Within LAK on r2SCAN geometries, a Ga atom (neighbours O at 1.89, 1.90, 1.92 and 1.92 Å; nearest metal Zn at 2.88 Å; 1.65 Å from the defect) at an O vacancy (charge +1; the missing O was bonded to 1 In, 2 Ga and 1 Zn; nearest metals Ga at 1.7 Å, Zn at 1.9 Å, In at 2.5 Å, Ga at 2.7 Å and Ga at 3.0 Å) in amorphous phase of In-Ga-Zn-O with 1:3:6 cation stoichiometry (remark: not checked against measurements; a learned potential made the glass; it may ionize in a larger cell; the isotropic part lacks core polarization; this form is never the stable one in HSE06) is found to have an isotropic hyperfine parameter for ⁶⁹Ga of 432 MHz, a smallest-magnitude principal value of the ⁶⁹Ga hyperfine tensor of 414 MHz, a ⁶⁹Ga hyperfine coupling A_yy (intermediate-magnitude principal value) of 415 MHz and a largest-magnitude principal value of the ⁶⁹Ga hyperfine tensor of 467 MHz.